First-principles data

formula, space group, functional, frequency of the lowest Γ-point optical mode (negative values denote imaginary frequencies) [cm^-1]
ordered ZrAs₁.₂₅P₀.₇₅, Pm, PET-OMAD-S (machine-learned potential), 93.14